Calculated properties

formula	space group	case	method	remark	result
Ba4Ru3O10	Cmce, No. 64	substitutional indium impurity at the ruthenium site (InRu) (site 1 of 2), substituted fraction x = 1/6	r²SCAN	-	unit-cell edge length a 5.837 Å; b-axis lattice constant 13.24 Å; lattice parameter c 13.38 Å; doped-site bond distance d_avg, averaged over the 6 nearest neighbours 2.160 Å; relative variation of the volume per atom 2.860 %
ZrRh6Ge4	P-6m2, No. 187	-	r²SCAN	-	unit-cell edge length a 7.151 Å; lattice parameter c 3.737 Å
Sr5O4	I4/m, No. 87	substitutional barium impurity at the strontium site (BaSr) (5-fold site), substituted fraction x = 1/20	r²SCAN	-	unit-cell edge length a 8.363 Å; lattice parameter c 5.252 Å; doped-site bond distance d_avg, averaged over the 5 nearest neighbours 2.702 Å; relative variation of the volume per atom 1.221 %
PbSnSSe	P21/m, No. 11	substitutional bromine impurity at the selenium site (BrSe), substituted fraction x = 1/8	r²SCAN	doubtful: the cells may differ in a second way, such as a distortion that only some of them made, so their differences needn't come from the stated change	unit-cell edge length a 7.516 Å; b-axis lattice constant 4.257 Å; lattice parameter c 7.318 Å; doped-site bond distance d_avg, averaged over the 6 nearest neighbours 3.217 Å; relative variation of the volume per atom 0.011 %